Calculated properties

| formula | symmetry | method | volume scaling exponent of the magnetic moment | modulus of hydrostatic compression [GPa] |
|---|---|---|---|---|
| MgZr3Co4 | R-3m | r²SCAN | 1.83 | 128 |
| BaSr12Ag6 | Im-3 | r²SCAN | -0.67 | 16.4 |
| La2RhIr3As4 | P-4m2 | r²SCAN | 4.12 | 155 |
| Mn2Al3 | P-1 | r²SCAN | 1.14 | 95.7 |